| Formula | Symmetry | Case | Theory | Result |
|---|---|---|---|---|
| Sr4GaSn3 | Pmm2 | - | r2SCAN+rVV10 | formation energy from the elements -0.8 eV/atom |
| Er2PdGa3 | Cm | - | r²SCAN | V/N 19 Å^3/atom |
| double perovskite lanthanum magnesium titanate | - | - | r2SCAN+U | κL along a at room temperature (BTE, r2SCAN+U) 4.82 W m⁻¹ K⁻¹; lattice contribution to the thermal conductivity along b at room temperature (Peierls–Boltzmann equation, r2SCAN with a Hubbard U correction) 3.94 W m⁻¹ K⁻¹; phonon thermal conductivity in the c direction at room temperature from the BTE with r2SCAN+U force constants 4.76 W m⁻¹ K⁻¹; phonon thermal conductivity κph in the direction where it is highest, from the Boltzmann equation with r2SCAN+U at room temperature 4.92 W m⁻¹ K⁻¹; Λ50 (r2SCAN+U phonon BTE, 300 K) 72.4 nm; average lattice thermal conductivity of the isotopically pure crystal at room temperature (BTE, r2SCAN+U) 4.41 W m⁻¹ K⁻¹ |
| SrRhP | P213 | (2 1 0) slab | r²SCAN | E_vac − EF 3.2 eV |
| Ba3Ti3O6(BO3)2 | P-62m | - | r²SCAN | formation energy from the elements -3.2 eV/atom |
| ordered Hg0.5Zn0.5S | P3m1 | temperature: 300, grain: 20 | Boltzmann equation in PET-MAD, on a structure that the potential relaxed and DFT didn't | average phonon thermal conductivity at room temperature from Boltzmann transport with an ML potential 1.66 W m⁻¹ K⁻¹; lattice thermal conductivity along the most conductive direction at room temperature from the Boltzmann transport equation with a machine-learned potential 1.91 W m⁻¹ K⁻¹; phonon thermal conductivity κph in the direction where it is lowest, from the Boltzmann equation with an ML potential at room temperature 1.17 W m⁻¹ K⁻¹; κL,max/κL,min at room temperature (MLIP, BTE) 1.62; Tr(κL)/3 of the isotope-pure crystal at room temperature from the phonon Boltzmann equation with an ML interatomic potential 1.69 W m⁻¹ K⁻¹; avg. phonon linewidth/frequency (300 K, BTE, ML potential) 4.70 % |
| MgSc2O4 | Cmce | (100) surface | r²SCAN | γ_surf 0.8 J m-2 |
| BaTiN2 | P4/nmm | - | HSE | HSE06 lattice thermal conductivity in the a direction at room temperature from the phonon BTE 10.64 W m⁻¹ K⁻¹; lattice contribution to the thermal conductivity along b at room temperature (Boltzmann transport, HSE06 hybrid functional) 10.64 W m⁻¹ K⁻¹; κL,c (300 K, BTE, HSE06) 6.73 W m⁻¹ K⁻¹; HSE06 BTE mean free path Λ50 at 50% thermal conductivity accumulation at room temperature 30.6 nm; κL,avg (300 K, isotopically pure, BTE, HSE06) 9.41 W m⁻¹ K⁻¹; 4-phonon scattering normalised by total scattering for heat-transporting modes at room temperature (phonon Boltzmann equation, HSE06 hybrid DFT) 5.7 % |
| AlSb(BO3)2 | R-3 | - | r²SCAN | modulus of elasticity in shear 82 GPa; elastic modulus 213 GPa |
| Tc2Ge | I4/mmm | - | r²SCAN | electron-phonon resistivity at 300 K 19 μΩ cm |
| brownmillerite Sr2In2O5 | Ima2 | - | r²SCAN | computed Kane parameter Ep for the transition across the lowest direct bandgap 0.00 eV |
| CaHfO3 (calcium hafnate) | Cmcm | - | HSE | computed smallest direct gap 4.88 eV |
| Cu5Ge | R32 | - | r²SCAN | ρ(300 K) for 8 nm × 8 nm wire (r2SCAN, SOC-corrected where applicable) 20.0 μΩ cm; Drude relaxation time at room temperature (r2SCAN, with any spin-orbit correction) 13.3 fs; ρph(77 K) from Ziman's formula (r2SCAN, with any SOC correction) 1.53 μΩ cm; r²SCAN intraband plasma frequency with spin-orbit coupling correction, if any 6.38 eV; r2SCAN phonon-limited temperature coefficient of resistivity α at room temperature with any correction for spin-orbit coupling 0.356 % per K; ρ_max/ρ_min over crystal directions 1.11 |
| Mg6Ge2Si | Immm | - | r²SCAN | a-axis lattice thermal conductivity at room temperature (r2SCAN, phonon BTE) 7.11 W m⁻¹ K⁻¹; b-axis κl at room temperature obtained by solving the BTE with the r²SCAN functional 6.82 W m⁻¹ K⁻¹; c-axis phonon thermal conductivity κph at room temperature (Boltzmann transport equation, r²SCAN meta-GGA) 6.04 W m⁻¹ K⁻¹; phonon mean free path at 50% cumulative lattice thermal conductivity at room temperature (BTE, r2SCAN) 27.6 nm; isotope-pure κph at room temperature, averaged over directions (BTE, r2SCAN) 6.97 W m⁻¹ K⁻¹; r2SCAN BTE 4ph share of heat-carrying phonon scattering at room temperature 5.5 % |
| InSbS3 | Pnma | - | r2SCAN+rVV10 | V/N 24 Å^3/atom |
| SrMgIn2 | Pnma | - | r2SCAN+rVV10 | bulk modulus B 41 GPa |
| Mg2CdSeS2 | P3m1 | - | HSE | computed smallest direct gap 2.83 eV; computed fundamental gap including spin–orbit effects 1.80 eV |
| (N2Se2S)(CF3SO3) | P21/c | - | HSE06+D3 | computed smallest direct gap 2.07 eV; D_calc 3.03 g/cm³; energy above the convex hull of competing phases 298 meV atom⁻¹ |
| ordered PmMg1.5Hg1.5 | R3m | - | r²SCAN | modulus of elasticity in shear 26 GPa; elastic modulus 68 GPa |
| Ca3Fe2Re2O12 | P1 | - | HSE | computed bandgap energy 0.0 eV |
| TmGaO3 | P63cm | - | a fit to the RPA's screening (on r2SCAN's bands) | screening parameter 1.43 Å⁻¹ |
| hexagonal tantalum disilicide | - | (10-10) slab | r2SCAN+rVV10 | γ_surf 2.7 J m-2 |
| ordered ZnGe0.5Si0.5P2 | I-4 | - | HSE | magnetization M 0.0 Bohr magnetons per atom |
| InGeTe3 | P-31m | - | DD-RSH-CAM with spin-orbit coupling | computed DD-RSH-CAM minimum direct gap minus fundamental gap 0.22 eV |